Simulation summary

When Ir_4 cluster on the clean m-WO3(001) surface (energetically preferred 3D or upright adsorption geometry) is calculated with r2SCAN+rVV10, the shortest Ir-Ir distance within the cluster is 2.36 Å, the shortest distance to a surface O atom is 1.87 Å, the net Bader charge on the cluster is 1.17 e, the net Hirshfeld spin moment on the cluster is 1.1 μB and the adhesion energy against the free cluster frozen in this shape (positive if bound) is 7.11 eV.